When C4 Co1 Hg1 N4 Se4 (No. 82) is calculated with r2SCAN, the electron mass (in the ab plane) is 6.7 m_e and the electron mass (along c) is 7.7 m_e.